Simulation summary

HSE gives complex of one oxygen vacancy and 2 hydrogen atoms near the m-HfO$_{2}$(001)/a-SiO$_{2}$ interface (5.9 Å into the monoclinic HfO2 from interface 1) (remark: one site in one model; an unsure charge correction; its depth differs with its charge; not checked against measurements) a binding energy (positive if bound) relative to 2 free H atoms (Fermi level at the CBM of monoclinic HfO2) of 6.10 eV.

HSE predicts that an N vacancy with added 2 H near the interface of pseudomorphic Al0.25Ga0.75N on GaN(0001) (1.0 Å into the Al0.25Ga0.75N from interface 1, the Ga face, (0001), of GaN against Al0.25Ga0.75N) (remark: one site in one model; not checked against measurements) has a binding energy w.r.t. 2 gas-phase H atoms (positive when bound), mid-gap Fermi level of GaN of 4.06 eV and an energy to remove 2 H atoms to the free-atom limit, Fermi level at the bottom of the GaN conduction band of 3.98 eV.

r²SCAN gives O vacancy with 2 added H atoms near the amorphous ZrO$_{2}$/amorphous SiO$_{2}$ interface (0.3 Å into the amorphous ZrO2 from interface 1) (remark: one site in one model; a lower structure may be missing; the passivant doesn't stay bonded at the defect; a nearby site is lower; a lower state of another sort isn't counted; an unsure charge correction; not checked against measurements) an energy required to remove 2 H as free atoms, with E$_{F}$ at the VBM of amorphous ZrO$_{2}$ of 8.95 eV.

HSE gives a near-interface O vacancy complexed with 2 H atoms for HfO$_{2}$/SiO$_{2}$ on Si$_{0.75}$Ge$_{0.25}$(001) strained to Si (2.8 Å into the amorphous SiO2 from interface 1, the upper (001) face of Si0.75Ge0.25 against SiO2) (remark: one site in one model; not checked against measurements) a total detachment energy of 2 H to free atoms at unchanged charge state 0 of 6.88 eV, a binding energy relative to 2 atomic H (positive if bound), E$_{F}$ = 0 at the Si$_{0.75}$Ge$_{0.25}$ VBM of 6.88 eV, a binding energy w.r.t. 2 gas-phase H atoms (positive when bound), mid-gap Fermi level of Si$_{0.75}$Ge$_{0.25}$ of 6.88 eV and an energy to remove 2 H atoms to the free-atom limit, Fermi level at the bottom of the Si$_{0.75}$Ge$_{0.25}$ conduction band of 6.88 eV.

HISS gives an O vacancy with added 2 H near the interface of SiO2 on the polar faces of 4H-SiC (3.1 Å into the amorphous SiO2 from interface 1, the Si face, (0001), of 4H-SiC against SiO2) (remark: one site in one model; its depth differs with its charge; not checked against measurements) a total detachment energy of 2 H to free atoms at unchanged charge state 0 of 6.13 eV, a binding energy (positive if bound) relative to 2 free H atoms (Fermi level at mid-gap of 4H-SiC) of 6.13 eV and a binding energy (positive if bound) relative to 2 free H atoms (Fermi level at the CBM of 4H-SiC) of 6.13 eV.

HISS gives O vacancy with 2 added H atoms near the amorphous La$_{2}$O$_{3}$/amorphous SiO$_{2}$ interface (0.5 Å into the amorphous La2O3 from interface 1) (remark: one site in one model; a nearby site is lower; a lower state of another sort isn't counted; includes a wider rearrangement of the stack; a lower structure may be missing; not checked against measurements) a total detachment energy of 2 H to free atoms at unchanged charge state +2 of 6.18 eV.

HSE predicts that an O vacancy with added 2 H near the interface of HfO2/SiO2 on Si(001) (model 2) (0.0 Å into the Si from interface 1, the upper (001) face of Si against SiO2) (remark: one site in one model; not checked against measurements) has a total detachment energy of 2 H to free atoms at unchanged charge state 0 of 4.74 eV, an E$_{b}$ relative to 2 isolated H atoms (E$_{b}$ > 0 if bound), E$_{F}$ at the valence band maximum of Si of 4.74 eV, a binding energy relative to 2 free H atoms (positive if bound), Fermi level at mid-gap of Si of 4.74 eV and a dissociation energy into 2 free H atoms, Fermi level at the CBM of Si of 4.74 eV.

HISS gives O vacancy with 2 added H atoms near the amorphous ZrO$_{2}$/amorphous Al$_{2}$O$_{3}$ interface (0.1 Å into the amorphous Al2O3 from interface 1) (remark: one site in one model; the defect moves or rebonds away from this site; not checked against measurements) a total detachment energy of 2 H to free atoms at unchanged charge state +1 of 3.38 eV.

HSE gives 2 H added to a regular Si-Si bond near the interface of SiO$_{2}$ on Si-strained Si$_{0.5}$Ge$_{0.5}$(001) (1.6 Å into the Si0.5Ge0.5 from interface 1) (remark: one site in one model; the passivant doesn't stay bonded at the defect; the defect moves or rebonds away from this site; its rebonding leaves an atom further out short of a bond; its depth differs with its charge; not checked against measurements) a total detachment energy of 2 H to free atoms at unchanged charge state +1 of 3.93 eV.

HISS predicts that O vacancy with 2 added H atoms near the amorphous SiO$_{2}$/amorphous InGaZnO$_{4}$ interface (3.1 Å into the amorphous InGaZnO4 from interface 2) (remark: one site in one model; a lower structure may be missing; not checked against measurements) has a total detachment energy of 2 H to free atoms at unchanged charge state +2 of 5.73 eV.

HSE predicts that an As vacancy with added 2 H near the interface of Al2O3 on cation-terminated In0.5Ga0.5As(001) (2.0 Å into the In0.5Ga0.5As from interface 1, the upper cation-terminated (001) face of In0.5Ga0.5As against Al2O3) (remark: one site in one model; includes a wider rearrangement of the stack; not checked against measurements) has a total detachment energy of 2 H to free atoms at unchanged charge state +1 of 4.42 eV, a total detachment energy of 2 H to free atoms at unchanged charge state 0 of 4.28 eV, a total detachment energy of 2 H to free atoms at unchanged charge state -1 of 4.30 eV, a binding energy w.r.t. 2 gas-phase H atoms (positive when bound), mid-gap Fermi level of In$_{0.5}$Ga$_{0.5}$As of 4.42 eV and an energy to remove 2 H atoms to the free-atom limit, Fermi level at the bottom of the In$_{0.5}$Ga$_{0.5}$As conduction band of 4.42 eV.

HSE gives an O vacancy with added 2 H near the interface of amorphous Al2O3 on amorphous SiO2 (1.2 Å into the amorphous Al2O3 from interface 1) (remark: one site in one model; the defect moves or rebonds away from this site; a nearby site is lower; a lower state of another sort isn't counted; not checked against measurements) a total energy gain from adding 2 free H atoms, with the Fermi level at the bottom of the conduction band of amorphous Al$_{2}$O$_{3}$ of 4.86 eV.